DFT results

According to PBEsol on HSE06 geometries, a Sc dopant on a Hf site in monoclinic HfO₂ in P2₁/c, #14 (charge 0, spin 1/2, about C1 symmetry, nucleus: Hf with 7 O at 2.04 to 2.23 Å, 2.23 Å from the atom with the most spin) (remark: a lower, rearranged state exists; the isotropic part lacks core polarization) has an A_iso(¹⁷⁷Hf) of -10.8 MHz and a dipolar ¹⁷⁷Hf hyperfine coupling constant T (A∥ = a_iso + 2T) of -0.36 MHz.

At the LAK on r²SCAN geometries level, a Ga atom (bonded to 4 O; 3.69 Å from the defect) at interstitial H (charge -1; as H on metal; nearest metals Ga at 1.6 Å, Zn at 1.7 Å, In at 3.3 Å, Ga at 3.4 Å and In at 3.4 Å) in low-density a-InGaZnO₄ model with ρ = 5.24 g·cm⁻³ (remark: such values missed their lab check; a learned potential made the glass; usually not the lowest form at this charge) shows a C_Q(⁷¹Ga) of -15.5 MHz.